First-principles data

PET-OMat-S (machine-learned potential) gives aluminium diboride (AlB2) in P6/mmm a formation energy of -0.03 eV/atom. In the lab, it shows a formation enthalpy of -16 kcal/mol (298 K). PBEsol predicts that S4VZr in Pc (ferromagnetic order) has a formation energy of -1.07 eV/atom. revTPSS predicts that MoS4Sn in P-6m2 (remark: doubtful: it includes the strain energy of another functional's geometry) has a formation energy of -0.42 eV/atom. r2SCAN gives carborundum (SiC) in P3m1 (remark: doubtful: it includes the strain energy of another functional's geometry) a formation energy of 0.55 eV/atom. Experimentally, SiC (cubic, beta, F-43m) has a formation enthalpy of -65.3 kJ/mol (298.15 K). LDA gives Ag2KSbTe4 in I-42m a formation energy of -0.13 eV/atom. PET-OMat-S (machine-learned potential) predicts that β-ferrous telluride (remark: doubtful: it includes the strain energy of another functional's geometry) has a formation energy of -0.06 eV/atom. r2SCAN gives magnesium silicon arsenide (MgSiAs2) in P3m1 a formation energy of -0.24 eV/atom. r2SCAN predicts that VSiC2 in P3m1 has a formation energy of -0.08 eV/atom.